Simulation summary

formula & symmetry & theory & formation energy [eV per atom] \\
\hline
rhombohedral ordered Ga0.4In0.6As & R3m & r2SCAN & -0.4 \\